DFT results

Calculations on InGa2As2Sb (I-4m2) with HSE06 yield a theoretical energy band gap of 0.53 eV.